When monoclinic HfPt₂Se₃Te₃ [Cm] is calculated with MS1 (remark: doubtful: the gap is so narrow that the bands may be inverted), the average electron effective mass is 0.35 m_0.

When C9H5N [P-1] (-1.5% biaxial strain in the (010) plane) is calculated with r²SCAN+rVV10, the average electron effective mass is 1.32 m_0.

When C20H20S2 [P-1] (at 2 GPa) is calculated with HSE06+D3(BJ) (remark: doubtful), the average electron effective mass is 2.17 m_0.

When LaHI2 [P63/mmc] is calculated with rev-vdW-DF2 (remark: doubtful), the average electron effective mass is 1.30 m_0.

When monoclinic Na₂HfCl₄Br₂ [C2/m] is calculated with PBEsol (remark: doubtful), the average electron effective mass is 2.09 m_0.

When monoclinic Na₂YLaTe₄ [P2/m] is calculated with vdW-DF-C09 (remark: doubtful), the average electron effective mass is 0.43 m_0.

When A-type Y2O3 [P-3m1] (-3% uniaxial strain along [11-20]) is calculated with GLLB-SC, the average electron effective mass is 0.91 m_0.

When trigonal ScGe₂BiTe₅ [P3m1] (-3% (0001) biaxial strain) is calculated with rev-vdW-DF2 (remark: doubtful: two programs disagree under rev-vdW-DF2), the average electron effective mass is 0.92 m_0.

When MgLu2SiO6 [R-3] is calculated with r2SCAN, the average electron effective mass is 0.43 m_0.

We ran HSE06+D3 on hexagonal WSe₂ [P6̄m2] (under biaxial strain of +3% in the (0001) plane, other dimensions fixed) and found that its average electron effective mass is 0.39 m_0.

We ran r2SCAN on Hf2ZrSiO8 [P-42m] and found that its average electron effective mass is 2.15 m_0.

We ran LDA on Hg3Mg5S7Se [P3m1] (+2% biaxial strain in the (0001) plane, other dimensions held) and found that its average electron effective mass is 0.13 m_0.

We ran HSE06+D3 on alpha-KrF₂ and found that its average electron effective mass is 1.15 m_0.

When Ba3ZrTi2O9 [Amm2] is calculated with r²SCAN+rVV10, the average electron effective mass is 0.69 m_0.

When triclinic Li₄H₁₆As₃PC₄O₁₂ [P1] is calculated with HSE06+D3(BJ) (remark: doubtful: the cell isn't fully relaxed), the average electron effective mass is 0.57 m_0.

When zinc-blende MgSe [F-43m] (+3.38% shear strain between [001] and [110]) is calculated with WC, the average electron effective mass is 0.18 m_0.